DFT results

When digallium pentatelluride (Cmc21, No. 36) is calculated with PET-MAD-S 1.6+D3(BJ) (machine-learned potential) (remark: without LO-TO splitting), the highest-frequency Γ mode without LO–TO splitting is 250 cm-1.